According to r2SCAN, NiV₂O₆ (P1̄) has a modulus of rigidity (G) of 64 GPa and a Young's modulus (Y) of 162 GPa.

According to r2SCAN, ScHfW₃C₅ (Pmm2) has a modulus of rigidity (G) of 205 GPa and a Young's modulus (Y) of 505 GPa.

At the r2SCAN level, La₄IrIn₆Ga₆ (Im3̄m) shows a modulus of rigidity (G) of 46 GPa and a Young's modulus (Y) of 113 GPa.

At the r2SCAN level, Mo₅TcGe₆Si₆ (P2/c) shows a modulus of rigidity (G) of 138 GPa and a Young's modulus (Y) of 331 GPa.

According to r²SCAN+rVV10, La₂Bi₄O₈Te (P4/mmm) has a modulus of rigidity (G) of 27 GPa and a Young's modulus (Y) of 70 GPa.

According to r²SCAN+rVV10, HgRh₂Se₄ (Fd3̄m) has a modulus of rigidity (G) of 29 GPa and a Young's modulus (Y) of 79 GPa.

At the r2SCAN level, Bi2O2(SO4) (C2/c) shows a modulus of rigidity (G) of 40 GPa and a Young's modulus (Y) of 106 GPa.

At the r²SCAN+rVV10 level, Ca2Bi10O17 (P1) shows a modulus of rigidity (G) of 15 GPa and a Young's modulus (Y) of 39 GPa.

According to r²SCAN+U, Rb₂Ba₂Ni₃O₉ (P6̄m2) has a modulus of rigidity (G) of 16 GPa and a Young's modulus (Y) of 42 GPa.

As measured, CaWO4 (I41/a) has a shear modulus of 37.4 GPa (scheelite, single crystal, 298 K, isotropic average) and a Young's modulus of 96 GPa. According to r2SCAN, CaWO₄ (I4₁/a) has a modulus of rigidity (G) of 38 GPa and a Young's modulus (Y) of 100 GPa.

According to r²SCAN+rVV10, Mg₂HfO₄ (P4₁22) has a modulus of rigidity (G) of 76 GPa and a Young's modulus (Y) of 195 GPa.

According to r²SCAN+rVV10, CsRbBa₃IrTa₃O₁₃ (Cmcm) has a modulus of rigidity (G) of 64 GPa and a Young's modulus (Y) of 162 GPa.